## low-density amorphous InGaZnO4 (4.75 g/cm³), Zn atom (neighbours O at 1.94, 1.96, 2.00 and 2.21 Å; nearest metal Ga at 3.08 Å; 2.61 Å from the defect) at interstitial H (charge +1; as a hydroxyl; nearest metals Zn at 2.6 Å, In at 2.6 Å, In at 2.7 Å, Ga at 3.3 Å and Ga at 3.6 Å)
HSE06 on r²SCAN geometries results
remark: such values missed their lab check; a learned potential made the glass; includes a lasting rearrangement of the glass; the sign means little, as η is near 1
⁶⁷Zn quadrupole coupling constant (C_Q): 14.9 MHz
electric field gradient asymmetry parameter: 1